DFT results

We ran HSE on K₂CaHfSe₄ [P2/m, No. 10] and found that its calculated minimum vertical gap between the valence and conduction bands is 1.70 eV. We ran r²SCAN+U on Na₂FeTeO₆ [P3̄1c, No. 163] and found that its calculated minimum vertical gap between the valence and conduction bands is 2.28 eV. We ran HSE on tungsten(V) oxytrichloride (WOCl₃) [Imm2, No. 44] and found that its calculated minimum vertical gap between the valence and conduction bands is 1.39 eV. When BaPbSiO3(SeO3) [Cm] is calculated with HSE, the calculated minimum vertical gap between the valence and conduction bands is 4.50 eV.